[r2SCAN meta-GGA] AlGeO3 (P-31m), (11-20) surface, 7.3 Å film: CBM depth below vacuum = 4.60 eV
[vdW-DF-cx] (010) Hg2Zn3S4Se surface (Cm, monoclinic), 3.9 Å thick film: CBM depth below vacuum = 3.32 eV
[HSE06@PBE] Sn2SSe (Pmc21, orthorhombic), 2D form, 3-layer (remark: doubtful): CBM depth below vacuum = 3.52 eV
[DFT (PBEsol)] Hf2CN4 (P-3m1), (11-20) surface, 7.0 Å film: CBM depth below vacuum = 2.97 eV
[r2SCAN meta-GGA] (001) trirutile MgBi2O6 surface, 19.6 Å thick film: CBM depth below vacuum = 6.49 eV
[DFT-LDA] (100) GaMoO4F surface (P4/nmm, tetragonal), 13.6 Å thick film: CBM depth below vacuum = 5.36 eV
[r²SCAN+rVV10] MnGeCl4 (C2/m, monoclinic), 2D form, 2-layer: CBM depth below vacuum = 3.70 eV
[r²SCAN+rVV10] (110) Rb2NaNiF6 surface (Fm-3m, cubic), 11.8 Å thick film: CBM depth below vacuum = 6.16 eV
[r²SCAN+D3(BJ)] (010) MgHg2Se3 surface (Imm2, orthorhombic), 12.9 Å thick film: CBM depth below vacuum = 4.83 eV
[r2SCAN meta-GGA] (001) RbAuBr4 surface (P21/c, monoclinic), 8.7 Å thick film: CBM depth below vacuum = 5.29 eV
[HISS] SrTiF6, slab cut parallel to the (110) plane, thickness t ≈ 9 Å (ordered-cell indices), Cl substitution at the outermost F sites: CBM depth below vacuum = 4.57 eV
[HSE06 hybrid DFT] (100) Ag2SnS2Te surface (Cmc21, orthorhombic), 18.4 Å thick film: CBM depth below vacuum = 4.15 eV